DFT results

hybrid DFT (HSE06) predicts that Ag substituting for In in glassy InGaZnO (atomic ratio In:Ga:Zn:O = 14.3:14.3:14.3:57.1) (average over sites) (remark: this method failed its lab check; a learned potential made the glass; only 3 of 6 sites gave a value) has an effective U for charge state 0 of 1.20 eV. hybrid DFT (HSE06) gives interstitial O in glassy YO (atomic ratio Y:O = 40:60) (average over sites) (remark: this method failed its lab check; a learned potential made the glass) an effective U for charge state -1 of -0.87 eV. hybrid DFT (HSE06) predicts that P substituting for Si in glassy HfSiNO (atomic ratio Hf:Si:N:O = 18.2:18.2:18.2:45.5) (average over sites) (remark: this method failed its lab check in oxides; a learned potential made the glass; only 1 of 6 sites gave a value) has an effective U for charge state 0 of -1.28 eV. hybrid DFT (HSE06) gives Au substituting for Ta in glassy TaO (atomic ratio Ta:O = 28.6:71.4) (average over sites) (remark: this method failed its lab check; a learned potential made the glass; only 3 of 6 sites gave a value) an effective U for charge state -2 of 1.60 eV. hybrid DFT (HSE06) predicts that F on N's site in amorphous Si4O5N2 (mean over sites) (remark: this method failed its lab check in oxides; a learned potential made the glass; HSE06 spreads holes too much in silica; only 2 of 6 sites gave a value) has an effective U for charge state +1 of -1.07 eV. hybrid DFT (HSE06) predicts that Pd substituting for Si in glassy SiNO (atomic ratio Si:N:O = 40:40:20) (average over sites) (remark: this method failed its lab check in oxides; a learned potential made the glass; only 2 of 6 sites gave a value) has an effective U for charge state -1 of 1.32 eV. hybrid DFT (HSE06) predicts that C in an interstitial position in glassy AlN (atomic ratio Al:N = 50:50) (average over sites) (remark: this method failed its lab check in oxides; a learned potential made the glass) has an effective U for charge state +2 of 2.01 eV, an effective U for charge state +1 of -0.09 eV, an effective U for charge state 0 of 0.57 eV, an effective U for charge state -1 of 0.17 eV and an effective U for charge state -2 of 0.80 eV. hybrid DFT (HSE06) predicts that H on O's site in amorphous Ga2O3 (mean over sites) (remark: this method failed its lab check; a learned potential made the glass) has an effective U for charge state 0 of -1.09 eV. hybrid DFT (HSE06) predicts that W substituting for Ti in glassy TiO (atomic ratio Ti:O = 33.3:66.7) (average over sites) (remark: this method failed its lab check; a learned potential made the glass; only 3 of 6 sites gave a value) has an effective U for charge state +1 of 0.32 eV. hybrid DFT (HSE06) gives Ga on Al's site in amorphous Al2O3 (mean over sites) (remark: this method failed its lab check; a learned potential made the glass) an effective U for charge state -1 of -1.40 eV. hybrid DFT (HSE06) predicts that Ir substituting for Al in glassy AlHfO (atomic ratio Al:Hf:O = 25:12.5:62.5) (average over sites) (remark: this method failed its lab check; a learned potential made the glass) has an effective U for charge state +1 of 0.83 eV, an effective U for charge state 0 of 1.28 eV and an effective U for charge state -1 of 0.39 eV. hybrid DFT (HSE06) predicts that Ti in an interstitial position in glassy LaO (atomic ratio La:O = 40:60) (average over sites) (remark: this method failed its lab check; a learned potential made the glass; only 2 of 5 sites gave a value) has an effective U for charge state +2 of 0.73 eV. hybrid DFT (HSE06) predicts that Pb on Nb's site in amorphous Nb2O5 (mean over sites) (remark: this method failed its lab check; a learned potential made the glass) has an effective U for charge state -2 of -0.81 eV. hybrid DFT (HSE06) gives Bi substituting for Si in glassy SiO (atomic ratio Si:O = 33.3:66.7) (average over sites) (remark: this method failed its lab check; a learned potential made the glass; HSE06 spreads holes too much in silica) an effective U for charge state -1 of 4.93 eV. hybrid DFT (HSE06) gives Cl substituting for N in glassy Si3N4 (average over sites) (remark: this method failed its lab check in oxides; a learned potential made the glass) an effective U for charge state +1 of -1.26 eV. hybrid DFT (HSE06) predicts that Mg in an interstitial position in glassy ZrO (atomic ratio Zr:O = 33.3:66.7) (average over sites) (remark: this method failed its lab check; a learned potential made the glass; only 1 of 6 sites gave a value) has an effective U for charge state +1 of 0.48 eV. hybrid DFT (HSE06) predicts that Ru substituting for Hf in glassy LaHfO (atomic ratio La:Hf:O = 18.2:18.2:63.6) (average over sites) (remark: this method failed its lab check; a learned potential made the glass) has an effective U for charge state +1 of 1.47 eV, an effective U for charge state 0 of 0.75 eV and an effective U for charge state -1 of 0.56 eV. hybrid DFT (HSE06) predicts that Sb substituting for Si in glassy NaSiO (atomic ratio Na:Si:O = 22.2:22.2:55.6) (average over sites) (remark: this method failed its lab check; a learned potential made the glass; HSE06 spreads holes too much in silica) has an effective U for charge state 0 of -0.28 eV. hybrid DFT (HSE06) gives Bi substituting for Hf in glassy HfSiO (atomic ratio Hf:Si:O = 16.7:16.7:66.7) (average over sites) (remark: this method failed its lab check; a learned potential made the glass; only 2 of 6 sites gave a value) an effective U for charge state 0 of -0.44 eV and an effective U for charge state -1 of 4.12 eV. hybrid DFT (HSE06) gives holes trapped by the film itself in amorphous ZrSiO4 (mean over sites) (remark: this method failed its lab check; a learned potential made the glass) an effective U for charge state +1 of -0.34 eV. hybrid DFT (HSE06) gives S on O's site in amorphous HfO2 (mean over sites) (remark: this method failed its lab check; a learned potential made the glass; only 3 of 6 sites gave a value) an effective U for charge state 0 of 3.31 eV. hybrid DFT (HSE06) gives Sb substituting for W in glassy WO (atomic ratio W:O = 25:75) (average over sites) (remark: this method failed its lab check; a learned potential made the glass) an effective U for charge state -2 of -1.44 eV. hybrid DFT (HSE06) predicts that Mo on Ge's site in amorphous GeO2 (mean over sites) (remark: this method failed its lab check; a learned potential made the glass) has an effective U for charge state +1 of 1.62 eV and an effective U for charge state 0 of 1.58 eV. hybrid DFT (HSE06) gives Co substituting for Al in glassy AlSiO (atomic ratio Al:Si:O = 25:12.5:62.5) (average over sites) (remark: this method failed its lab check; a learned potential made the glass; HSE06 spreads holes too much in silica) an effective U for charge state -1 of 3.39 eV. hybrid DFT (HSE06) gives Sn substituting for Sc in glassy ScO (atomic ratio Sc:O = 40:60) (average over sites) (remark: this method failed its lab check; a learned potential made the glass) an effective U for charge state 0 of -1.11 eV. hybrid DFT (HSE06) gives Ta substituting for Zr in glassy ZrAlO (atomic ratio Zr:Al:O = 18.2:18.2:63.6) (average over sites) (remark: this method failed its lab check; a learned potential made the glass) an effective U for charge state 0 of 0.74 eV.